Crystal  Case  Theory  Remark  Result
amorphous In-Ga oxide (In:Ga = 1:2)  O atom (of a hydroxyl; neighbours Ga at 1.98 Å (which has 5 O), In at 2.16 Å (6 O), In at 2.51 Å (7 O); H at 1.002 Å; 1.0 Å from the defect) at interstitial H (charge +1; as a hydroxyl; nearest metals Ga at 2.3 Å, Ga at 2.4 Å, In at 2.5 Å, Ga at 3.0 Å and In at 3.0 Å), 1 eV broadening, energy scale calibrated to ZnO's measured peak  r2SCAN with half a core hole  not checked against measurements; a learned potential made the glass  cross-section at the top of the only O K-edge NEXAFS peak 1.28 Mb
amorphous InZnO_x (In/Zn = 1/1)  O atom (of a hydroxyl; neighbours In at 2.13 Å (which has 6 O), In at 2.24 Å (6 O); H at 0.975 Å; 0.98 Å from the defect) at interstitial H (charge +1; as a hydroxyl; nearest metals In at 2.6 Å, In at 2.6 Å, In at 2.8 Å, Zn at 2.9 Å and Zn at 3.1 Å), 1 eV broadening, energy scale calibrated to ZnO's measured peak  r2SCAN with a full core hole  not checked against measurements; a learned potential made the glass  cross-section at the top of the only O K-edge NEXAFS peak 1.26 Mb
amorphous phase of In-Ga-Zn-O with 1:3:6 cation stoichiometry  O atom (neighbours Ga at 1.84 Å (which has 4 O), Zn at 1.84 Å (3 O), Ga at 1.87 Å (4 O); 3.2 Å from the defect) at an O vacancy (charge +2; the missing O was bonded to 2 Ga and 1 Zn; nearest metals Ga at 1.8 Å, Zn at 1.9 Å, Ga at 2.7 Å, In at 3.1 Å and Zn at 3.1 Å), 1 eV broadening, energy scale calibrated to ZnO's measured peak  r2SCAN with a full core hole  not checked against measurements; a learned potential made the glass  X-ray absorption cross-section σ at O K-edge peak 1 of 4 1.00 Mb; O K-edge XAS peak cross-section (peak 2 of 4) 0.97 Mb; σ_peak (O K-edge XAS, peak 3 of 4) 0.59 Mb; O K-edge NEXAFS peak height (absolute cross section, 4th of 4 peaks) 0.50 Mb
amorphous phase of In-Ga-Zn-O with 4:2:3 cation stoichiometry  O atom (of a hydroxyl; neighbours Zn at 2.10 Å (which has 4 O), In at 2.16 Å (6 O), In at 2.25 Å (6 O); H at 0.989 Å; 0.99 Å from the defect) at interstitial H (charge +1; as a hydroxyl; nearest metals Zn at 2.4 Å, Zn at 2.5 Å, Ga at 2.6 Å, In at 2.7 Å and In at 2.8 Å), 1 eV broadening, energy scale calibrated to ZnO's measured peak  r2SCAN with a full core hole  not checked against measurements; a learned potential made the glass  cross-section at the top of the only O K-edge NEXAFS peak 1.22 Mb
Ga2O3 in the amorphous phase  O atom (neighbours Ga at 1.86 Å (which has 5 O), Ga at 1.88 Å (4 O), Ga at 2.01 Å (4 O); 2.1 Å from the defect) at an O vacancy (charge +2; the missing O was bonded to 3 Ga; nearest metals Ga at 1.9 Å, Ga at 2.2 Å, Ga at 2.9 Å, Ga at 3.0 Å and Ga at 3.2 Å), 1 eV broadening, energy scale calibrated to ZnO's measured peak  r2SCAN with half a core hole  not checked against measurements; a learned potential made the glass; includes a lasting rearrangement of the glass  X-ray absorption cross-section σ at O K-edge peak 1 of 4 1.19 Mb; O K-edge XAS peak cross-section (peak 2 of 4) 0.96 Mb; σ_peak (O K-edge XAS, peak 3 of 4) 0.76 Mb; O K-edge NEXAFS peak height (absolute cross section, 4th of 4 peaks) 0.72 Mb
amorphous GaZnO_x (Ga/Zn = 2/1)  O atom (neighbours Ga at 1.89 Å (which has 4 O), Ga at 1.91 Å (4 O), Zn at 2.11 Å (4 O), Zn at 2.20 Å (4 O)), defect-free, quenched sample 2, 1 eV broadening, energy scale calibrated to ZnO's measured peak  r2SCAN with a full core hole  not checked against measurements; a learned potential made the glass  X-ray absorption cross-section σ at O K-edge peak 1 of 2 1.53 Mb; O K-edge XAS peak cross-section (peak 2 of 2) 0.84 Mb
amorphous InZnO_x (In/Zn = 5/1)  O atom (neighbours In at 2.09 Å (which has 5 O), In at 2.19 Å (5 O), In at 2.25 Å (6 O)), defect-free, quenched sample 5, 1 eV broadening, energy scale calibrated to ZnO's measured peak  r2SCAN with a full core hole  not checked against measurements; a learned potential made the glass  X-ray absorption cross-section σ at O K-edge peak 1 of 4 0.98 Mb; O K-edge XAS peak cross-section (peak 2 of 4) 0.71 Mb; σ_peak (O K-edge XAS, peak 3 of 4) 0.54 Mb; O K-edge NEXAFS peak height (absolute cross section, 4th of 4 peaks) 0.42 Mb
amorphous Ga-Zn oxide (Ga:Zn = 1:2)  O atom (of a hydroxyl; neighbours Zn at 1.97 Å (which has 4 O), Zn at 2.01 Å (5 O), Zn at 2.05 Å (4 O); H at 0.980 Å; 0.98 Å from the defect) at interstitial H (charge +1; as a hydroxyl; nearest metals Zn at 2.3 Å, Zn at 2.4 Å, Ga at 2.5 Å, Zn at 2.5 Å and Zn at 2.6 Å), 1 eV broadening, energy scale calibrated to ZnO's measured peak  LAK with a full core hole on r2SCAN geometries  not checked against measurements; a learned potential made the glass  X-ray absorption cross-section σ at O K-edge peak 1 of 2 1.46 Mb; O K-edge XAS peak cross-section (peak 2 of 2) 0.48 Mb
amorphous GaZnO_x (Ga/Zn = 1/1)  O atom (neighbours Ga at 1.88 Å (which has 4 O), Ga at 1.91 Å (4 O), Zn at 1.91 Å (3 O); 2.35 Å from the defect) at an O vacancy (charge +2; the missing O was bonded to 1 Ga and 3 Zn; nearest metals Ga at 2.1 Å, Zn at 2.2 Å, Zn at 2.3 Å, Zn at 2.4 Å and Zn at 3.7 Å), 1 eV broadening, energy scale calibrated to ZnO's measured peak  LAK with a full core hole on r2SCAN geometries  not checked against measurements; a learned potential made the glass  X-ray absorption cross-section σ at O K-edge peak 1 of 5 0.92 Mb; O K-edge XAS peak cross-section (peak 2 of 5) 0.79 Mb; σ_peak (O K-edge XAS, peak 3 of 5) 0.61 Mb; O K-edge NEXAFS peak height (absolute cross section, 4th of 5 peaks) 0.55 Mb; O K-edge NEXAFS peak height (absolute cross section, 5th of 5 peaks) 0.42 Mb
amorphous InGaZnO4 of low density (4.75 g/cm³)  O atom (neighbours Ga at 1.84 Å (which has 4 O), In at 2.09 Å (4 O), In at 2.14 Å (5 O); 2.75 Å from the defect) at an O vacancy (charge +2; the missing O was bonded to 2 In and 1 Ga; nearest metals In at 2.1 Å, In at 2.3 Å, Ga at 2.7 Å, Ga at 3.3 Å and Ga at 3.9 Å), 1 eV broadening, energy scale calibrated to ZnO's measured peak  r2SCAN with half a core hole  not checked against measurements; a learned potential made the glass  X-ray absorption cross-section σ at O K-edge peak 1 of 3 0.76 Mb; O K-edge XAS peak cross-section (peak 2 of 3) 1.03 Mb; σ_peak (O K-edge XAS, peak 3 of 3) 0.47 Mb
amorphous In-Ga-Zn oxide (In:Ga:Zn = 2:2:1)  O atom (neighbours Zn at 1.89 Å (which has 4 O), In at 2.03 Å (5 O), In at 2.17 Å (6 O)), defect-free, quenched sample 6, 1 eV broadening, energy scale calibrated to ZnO's measured peak  LAK with a full core hole on r2SCAN geometries  not checked against measurements; a learned potential made the glass  X-ray absorption cross-section σ at O K-edge peak 1 of 3 0.75 Mb; O K-edge XAS peak cross-section (peak 2 of 3) 0.96 Mb; σ_peak (O K-edge XAS, peak 3 of 3) 0.44 Mb
amorphous phase of In-Ga-Zn-O with 1:4:1 cation stoichiometry  O atom (neighbours Ga at 1.93 Å (which has 4 O), Ga at 1.94 Å (4 O), In at 2.33 Å (5 O), In at 2.41 Å (5 O); 2.8 Å from the defect) at an O vacancy (charge +2; the missing O was bonded to 3 Ga; nearest metals Ga at 1.7 Å, Ga at 2.3 Å, Ga at 2.3 Å, Ga at 3.4 Å and Ga at 3.6 Å), 1 eV broadening, energy scale calibrated to ZnO's measured peak  r2SCAN with half a core hole  not checked against measurements; a learned potential made the glass  X-ray absorption cross-section σ at O K-edge peak 1 of 3 1.27 Mb; O K-edge XAS peak cross-section (peak 2 of 3) 0.81 Mb; σ_peak (O K-edge XAS, peak 3 of 3) 0.45 Mb
amorphous InGaO_x (In/Ga = 1/1)  O atom (of a hydroxyl; neighbours Ga at 1.87 Å (which has 4 O), In at 2.16 Å (5 O); H at 0.996 Å; 1.0 Å from the defect) at interstitial H (charge +1; as a hydroxyl; nearest metals Ga at 2.3 Å, Ga at 2.5 Å, In at 2.7 Å, In at 2.8 Å and Ga at 3.3 Å), 1 eV broadening, energy scale calibrated to ZnO's measured peak  LAK with a full core hole on r2SCAN geometries  not checked against measurements; a learned potential made the glass; includes a lasting rearrangement of the glass  X-ray absorption cross-section σ at O K-edge peak 1 of 3 0.86 Mb; O K-edge XAS peak cross-section (peak 2 of 3) 1.26 Mb; σ_peak (O K-edge XAS, peak 3 of 3) 0.39 Mb
amorphous phase of In-Ga-Zn-O with 5:1:6 cation stoichiometry  O atom (neighbours In at 2.16 Å (which has 5 O), In at 2.16 Å (5 O), In at 2.26 Å (5 O), In at 2.27 Å (6 O); 2.71 Å from the defect) at an O vacancy (charge +2; the missing O was bonded to 3 In; nearest metals In at 2.1 Å, In at 2.3 Å, In at 2.4 Å, In at 3.0 Å and In at 3.2 Å), 1 eV broadening, energy scale calibrated to ZnO's measured peak  LAK with a full core hole on r2SCAN geometries  not checked against measurements; a learned potential made the glass  X-ray absorption cross-section σ at O K-edge peak 1 of 2 0.86 Mb; O K-edge XAS peak cross-section (peak 2 of 2) 1.03 Mb
amorphous In-Zn oxide (In:Zn = 1:5)  O atom (neighbours Zn at 1.94 Å (which has 4 O), Zn at 2.00 Å (4 O), Zn at 2.09 Å (5 O), In at 2.17 Å (5 O)), defect-free, quenched sample 2, 1 eV broadening, energy scale calibrated to ZnO's measured peak  r2SCAN with half a core hole  not checked against measurements; a learned potential made the glass  X-ray absorption cross-section σ at O K-edge peak 1 of 3 0.87 Mb; O K-edge XAS peak cross-section (peak 2 of 3) 0.89 Mb; σ_peak (O K-edge XAS, peak 3 of 3) 0.81 Mb
amorphous In-Ga oxide (In:Ga = 3:1)  O atom (neighbours In at 2.04 Å (which has 5 O), In at 2.12 Å (6 O), In at 2.21 Å (6 O)), defect-free, quenched sample 8, 1 eV broadening, energy scale calibrated to ZnO's measured peak  LAK with a full core hole on r2SCAN geometries  not checked against measurements; a learned potential made the glass  X-ray absorption cross-section σ at O K-edge peak 1 of 3 0.73 Mb; O K-edge XAS peak cross-section (peak 2 of 3) 0.86 Mb; σ_peak (O K-edge XAS, peak 3 of 3) 0.41 Mb